When a C atom (bonded to 2 H and 2 C; one of 2 alike) of intact adsorbed BuSH on hydroxyl-covered monoclinic HfO2(-111) with OH densities of 2.3 nm⁻² (terminal) and 2.3 nm⁻² (bridging) (adsorbed at a surface density of 0.76 × 10¹⁴ per cm²) is calculated with r²SCAN ΔSCF on r²SCAN+rVV10 geometries (remark: not checked against measurements), the core-level C 1s binding-energy shift (relative to C bonded to 2 H and 2 C in gaseous BuSH, the lower in binding energy of 2 such) is -0.78 eV, the initial-state part of the C 1s shift (relative to C bonded to 2 H and 2 C in gaseous BuSH, the lower in binding energy of 2 such) is 0.27 eV and the final-state (screening) part of the C 1s shift (relative to C bonded to 2 H and 2 C in gaseous BuSH, the lower in binding energy of 2 such) is -1.05 eV.

We ran HSE06 ΔSCF on r²SCAN+rVV10 geometries on a C atom (in C6H20N4Ta; bonded to 3 H and N; one of 6 alike) of the adsorbed product of the step O-Ta(NMe2)4* + NH3 → O-Ta(NH2)(NMe2)3* + HNMe2 (earlier: Ta(NMe2)5 binds at O-H and loses NMe2 as HNMe2) on α-cristobalite SiO2(101) with 4.9 single silanols per nm² (coverage 0.61 per nm²) (remark: not checked against measurements; the product may have lower forms) and found that its C 1s CLS relative to the C bound to 3 H and N in gas-phase PDMAT is 0.74 eV.